Computed values

r²SCAN run on MgHgGeSiAsP3 in P1 finished: density = 4.61 g/cm³, energy above competing phases = 39 meV/atom, cohesive energy = 3.22 eV/atom
HSE06 run on triclinic B8Ga23N32Ta in P1 finished: density = 5.73 g/cm³
r²SCAN run on orthorhombic Bi2MgO6 in Pbcn finished: density = 7.96 g/cm³, energy above competing phases = 26 meV/atom, cohesive energy = 3.97 eV/atom
r²SCAN run on RbAl6Si2F27 in C2 finished: density = 3.33 g/cm³, energy above competing phases = 22 meV/atom, cohesive energy = 5.23 eV/atom
r2SCAN+rVV10 run on monoclinic Bi15NdOSbSe10 in Pm finished: density = 8.12 g/cm³, energy above competing phases = 92 meV/atom, states at Fermi level = 0.20 per eV per atom
r²SCAN run on rhombohedral I2Mg3Te2 in R-3m finished: density = 4.52 g/cm³, energy above competing phases = 44 meV/atom, cohesive energy = 2.82 eV/atom
r2SCAN+rVV10 run on orthorhombic Ge2ScY in Amm2 finished: density = 5.57 g/cm³, energy above competing phases = 31 meV/atom, cohesive energy = 5.10 eV/atom, states at Fermi level = 0.46 per eV per atom
r2SCAN+rVV10 run on Rb2Cd2BrCl5 in Pmc21 finished: density = 3.89 g/cm³, energy above competing phases = 17 meV/atom, cohesive energy = 2.97 eV/atom
r²SCAN run on trigonal CsSe2TeTh2 in P-3m1 finished: density = 7.27 g/cm³, energy above competing phases = 76 meV/atom, cohesive energy = 4.91 eV/atom, states at Fermi level = 0.43 per eV per atom
rev-vdW-DF2 run on orthorhombic HgSe in Pnma finished: density = 8.44 g/cm³, energy above competing phases = 43 meV/atom; vs lab value: HgSe (zincblende, F-43m): density 8.22 g/cm³
r²SCAN run on cubic Co8Ge5Zn3 in Pm-3m finished: density = 9.21 g/cm³, energy above competing phases = 88 meV/atom, cohesive energy = 3.85 eV/atom, states at Fermi level = 0.39 per eV per atom
r²SCAN run on triclinic GeO18Si7Sr2 in P1 finished: density = 3.13 g/cm³, cohesive energy = 6.17 eV/atom
r²SCAN run on orthorhombic FeGe2Mn3 in Ibam finished: density = 6.95 g/cm³, energy above competing phases = 8 meV/atom, cohesive energy = 3.85 eV/atom, states at Fermi level = 0.70 per eV per atom
r2SCAN+rVV10 run on Hf2Si2TeSe in P4mm finished: density = 8.50 g/cm³, energy above competing phases = 10 meV/atom, cohesive energy = 5.66 eV/atom, states at Fermi level = 0.13 per eV per atom
r2SCAN+rVV10 run on monoclinic GdO4Rb2Sc in P2/c finished: density = 5.69 g/cm³, energy above competing phases = 22 meV/atom, cohesive energy = 5.64 eV/atom
r2SCAN+rVV10 run on rhombohedral F6NiZn in R-3 finished: density = 4.61 g/cm³, energy above competing phases = -99 meV/atom, cohesive energy = 3.58 eV/atom
r²SCAN run on tetragonal Fe2Ni13Te in P4/mmm finished: density = 9.21 g/cm³, energy above competing phases = 81 meV/atom, cohesive energy = 4.52 eV/atom, states at Fermi level = 0.99 per eV per atom
r²SCAN run on trigonal Bi2Ca3S4Sc3 in P-3m1 finished: density = 4.75 g/cm³, energy above competing phases = 58 meV/atom, cohesive energy = 4.70 eV/atom, states at Fermi level = 0.26 per eV per atom
r²SCAN run on monoclinic CoLi5N3 in C2/m finished: density = 2.76 g/cm³, energy above competing phases = -3 meV/atom, cohesive energy = 3.41 eV/atom
r²SCAN run on orthorhombic Cr2O12SnZr2 in Pbcn finished: density = 3.35 g/cm³, cohesive energy = 5.63 eV/atom
r2SCAN+U+rVV10 run on monoclinic Cu6O32ReRuV8 in C2/m finished: density = 5.26 g/cm³, states at Fermi level = 0.034 per eV per atom
r²SCAN run on trigonal Mn2O6Sn in P-31m finished: density = 5.98 g/cm³, energy above competing phases = 3 meV/atom, cohesive energy = 4.93 eV/atom
r²SCAN run on Hg2Ir2O7 in Fd-3m finished: density = 11.20 g/cm³, energy above competing phases = -40 meV/atom, cohesive energy = 3.89 eV/atom, states at Fermi level = 0.45 per eV per atom
r2SCAN+rVV10 run on orthorhombic Ba2In2Se5 in Pbca finished: density = 5.40 g/cm³, energy above competing phases = -13 meV/atom, cohesive energy = 4.10 eV/atom